Calculated properties

Ca<sub>4</sub>Zn<sub>2</sub>N<sub>2</sub>BiSb (P4/mmm, no. 123); r²SCAN; calculated band gap E<sub>g</sub>: 0.00 eV
Al<sub>2</sub>Ni (C2/m, no. 12), +0.75% isotropic strain within the (100) plane; PET-MAD-S 1.6 (machine-learned potential); E<sub>strained</sub> − E<sub>unstrained</sub>: 1.165 meV/atom; average of the two in-plane principal stresses (tension taken as positive): 1.795 GPa
Zr<sub>3</sub>TiSSe<sub>7</sub> (P3m1, no. 156), +2.4% isotropic strain within the (0001) plane; HSE06+D3; calculated band gap E<sub>g</sub>: 0.90 eV
PtCe (R-3m, no. 166); PBEsol; electronic DOS in a window of about ±0.2 eV centered on the Fermi energy: 1.503 states/eV per atom; ⟨v<sub>F</sub>⟩: 3.632 10⁵ m/s; E − E(Cmcm): 571.0 meV/atom